When an ordered alloy with Al substituting for 1 of 16 Mo atoms in molybdenum (Mo) [Im-3m, #229] (neutral Mo15Al cell of symmetry Pm-3m, in tension along [100], other stresses relaxed) is calculated with r²SCAN, the true stress σ at a tensile strain of 1% is 3.52 GPa, the true stress σ at a tensile strain of 2.5% is 8.42 GPa, the true stress σ at a tensile strain of 5% is 15.5 GPa, the true stress σ at a tensile strain of 7.5% is 21.1 GPa, the true stress σ at a tensile strain of 10% is 25.2 GPa and the true stress σ at a tensile strain of 12.5% is 27.1 GPa.